Formula & Case & Functional & Remark & E_seg of Ca from mid-film, negative = favorable [eV per Ca] \\
\hline
substrate-free ZrO2 film 6 cation layers thick, cut parallel to the (001) plane of the monoclinic P21/c crystal & 2×1 cell, bare, 1 Ca on Zr sites and 1 O vacancy per 54 Å² cell, dopants in the outermost cation layer & one-shot HSE06 on r2SCAN+rVV10 orbitals and geometries & the same calculation in r2SCAN+rVV10 missed its lab check; the doped film is only metastable with the dopants in the middle & -1.659 \\